Computed values

When the TiC/o-HfO2/TiC stack in short circuit ((001)-oriented Pca2_1 film, C-terminated (111) electrodes) (8 cation planes thick, rock-salt TiC strained to fit the film, single domain, polarization counted from cubic fluorite, planes counted from the interface that the polarization points away from) is calculated with r2SCAN+rVV10 (remark: not checked against measurements; an electrode reconstructed; an interface reacted), the density of states at the Fermi level in cation plane 1 is 0.080 per eV per cation, the density of states at the Fermi level in cation plane 2 is 0.0048 per eV per cation, the density of states at the Fermi level in cation plane 3 is 0.00030 per eV per cation, the density of states at the Fermi level in cation plane 4 is 2.1e-05 per eV per cation, the density of states at the Fermi level in cation plane 5 is 2.6e-05 per eV per cation and the density of states at the Fermi level in cation plane 6 is 0.00034 per eV per cation.
We ran r2SCAN+rVV10 on the TaC/o-Hf0.5Zr0.5O2/TaC stack in short circuit ((001)-oriented Pca2_1 film, Ta-terminated (111) electrodes) (8 cation planes thick, ordered alloy, rock-salt TaC strained to fit the film, abrupt single-domain model, polarization counted from cubic fluorite, polarized from bottom to top, with one O moved from the film's outermost layer into the electrode at the bottom interface, one per 79 Å², neutral cell, planes counted from the interface that the polarization points away from) (remark: not checked against measurements) and found that its density of states at the Fermi level in cation plane 1 is 0.24 per eV per cation, its density of states at the Fermi level in cation plane 2 is 0.016 per eV per cation, its density of states at the Fermi level in cation plane 3 is 0.00091 per eV per cation, its density of states at the Fermi level in cation plane 4 is 7.7e-05 per eV per cation, its density of states at the Fermi level in cation plane 5 is 6.2e-05 per eV per cation and its density of states at the Fermi level in cation plane 6 is 0.00088 per eV per cation.